Simulation summary

* monoclinic GaGeTi2 [#11]: DFT-r2SCAN reflectance (450 nm) 47 %, reflectance (550 nm) 47 %, reflectance (633 nm) 49 %, reflectance (650 nm) 50 %
* neptunite (Fe2KLiNa2O24Si8Ti2): r2SCAN+U electron density of states mass 22 m_e, effective density of conduction states at 300 K 2.6e+21 per cm³, distance to the next conduction band of its spin 0.00 eV, distance to the conduction bottom of the other spin 0.02 eV, hole density of states mass 17 m_e, effective density of valence states at 300 K 1.8e+21 per cm³
* rhombohedral Cl3NaTl [#146]: r2SCAN+rVV10 hole mass (in the ab plane) 4.4 m_e, hole mass (along c) 2.5 m_e
* orthorhombic MgPdSc [#63]: DFT-r2SCAN energy of formation -0.62 eV per atom
* orthorhombic AgAuBaGa2 [#44]: DFT-r2SCAN electrons per atom (filled shells, Ga 4s) 1.3, band centre from the Fermi level (filled shells, Ga 4s) -6.15 eV, electrons per atom (filled shells, Ga 4p) 2.5, band centre from the Fermi level (filled shells, Ga 4p) -2.64 eV
* monoclinic Br5CoKPb [#15]: r2SCAN+U+rVV10 distance to the next valence band of its spin 0.14 eV
* monoclinic BiPSb2Sr6 [#14]: r2SCAN+rVV10 electrons per atom (filled shells, Bi 6s) 1.8, band centre from the valence band top (filled shells, Bi 6s) -9.53 eV, electrons per atom (filled shells, Bi 6p) 5.0, band centre from the valence band top (filled shells, Bi 6p) -0.81 eV, electrons per atom (filled shells, Sb 5s) 1.8, band centre from the valence band top (filled shells, Sb 5s) -7.87 eV
* ZrNb2V9 [R-3m]: DFT-r2SCAN volume 15.3 Å³ per atom
* orthorhombic O7Pr3Ru [#38]: DFT-r2SCAN bulk over shear modulus 1.92, longitudinal sound speed 5.31 km/s, transverse sound speed 2.95 km/s, mean sound speed 3.28 km/s, Debye temperature 402 K, minimum lattice thermal conductivity 1.1 W/(m K)
* monoclinic AgCl6NaZn2 [#15]: r2SCAN+rVV10 calculated band gap 3.09 eV
* trigonal Cu8Pd3Y [#156]: DFT-r2SCAN unscreened plasma energy of free electrons 3.98 eV, least unscreened plasma energy over polarisations 3.49 eV, lowest plasmon 8.34 eV, plasmonic quality −ε1/ε2 at 633 nm 0.41, sunlight absorbed by an opaque piece 36 %, daylight through a 10 nm film 25 %
* tetragonal AgBi2Y [#129]: r2SCAN+rVV10 field gradient Vzz (Y) 0.75 ×10²¹ V/m², field gradient's asymmetry (Y) 0.00, field gradient Vzz (Ag) 0.18 ×10²¹ V/m², field gradient's asymmetry (Ag) 0.00
* monoclinic Cu2NiS4Sn [#5]: DFT-r2SCAN states at the Fermi level 0.11 per eV per atom
* Ba2Ru2P2N [C2/m]: DFT-r2SCAN nearest neighbours (Ru–N) 1.91 Å, nearest neighbours (Ru–P) 2.32 Å, nearest neighbours (Ba–N) 2.89 Å
* PuHCl6 [C2/c]: r2SCAN+rVV10 shifted to the HSE06 gap refractive index at 589 nm (at 17° from c) 1.93, refractive index at 589 nm (along b) 2.26, refractive index at 589 nm (at 12° from a) 2.31
* cubic IrMgNd4 [#216], 193Ir Mössbauer spectroscopy: DFT-r2SCAN isomer shift against Ir metal (Ir) 2.61 mm/s
* YSc3Al8 [P3m1]: DFT-r2SCAN field gradient Vzz (Y) -0.91 ×10²¹ V/m², field gradient's asymmetry (Y) 0.00
* monoclinic BrCa4PSe2 [#10]: r2SCAN+rVV10 energy of formation -2.04 eV per atom
* Ag2SbSeS2 [Cmc21]: r2SCAN+rVV10 resistivity times mean free path along worst axis 469 ×10⁻¹⁶ Ω m²
* TaNiAu2 [P4mm]: DFT-r2SCAN quadrupole coupling size (Ni) 4.77 MHz, highest NQR line (Ni) 2.39 MHz
* monoclinic Ag2ErS4Tm [#10]: r2SCAN+rVV10 mean electron mass 1.10 electron masses
* hexagonal AsNi2S2 [#194]: r2SCAN+rVV10 width of hyperbolic range 0.00 eV, mean interband ε2 from 800 to 2500 nm 32
* LaY2Ag6 [P6/mmm]: DFT-r2SCAN absorption of a small sphere in water (400 to 700 nm) 34 μm²/μm³, absorption of a small sphere in water (700 to 1350 nm) 3.8 μm²/μm³
* trigonal AsGaSeSi [#156]: r2SCAN+rVV10 bulk modulus 34 GPa